formula; symmetry; case; method; remark; result
CoPtSi4; R-3m; -; MS0; -; density of states within about 0.2 eV of the Fermi level 0.181 states/eV per atom
Au4AgIn; C2/m; -; SCAN; -; density of states within about 0.2 eV of the Fermi level 0.297 states/eV per atom
TaNi6Sn; P4/mmm; +2% biaxial strain in the (110) plane, other dimensions held; DFT-PBEsol; -; "density of states within about 0.2 eV of the Fermi level 0.610 states/eV per atom; energy relative to the unstrained cell 14.29 meV/atom; mean in-plane stress, positive in tension 8.839 GPa"
ZrNiCuAl; P-6m2; -; vdW-DF3-opt1; -; density of states within about 0.2 eV of the Fermi level 0.630 states/eV per atom
TaRu2Sb; P4/mmm; on the lattice of HfRu2Sb; WC; -; "density of states within about 0.2 eV of the Fermi level 1.090 states/eV per atom; mean Fermi velocity 3.115 10⁵ m/s"
InNiVBr6; P312; -; DFT-r2SCAN; not the ground state; "density of states within about 0.2 eV of the Fermi level 0.329 states/eV per atom; spin polarisation near the Fermi level 75.36 %; largest spin moment on one atom 2.431 μB"
CaLa2Ru; R-3m; -; r2SCAN+rVV10; -; "density of states within about 0.2 eV of the Fermi level 0.729 states/eV per atom; mean Fermi velocity 3.199 10⁵ m/s"
Y2GeC; R-3m; -; DFT (LDA); -; "density of states within about 0.2 eV of the Fermi level 0.391 states/eV per atom; mean Fermi velocity 4.825 10⁵ m/s"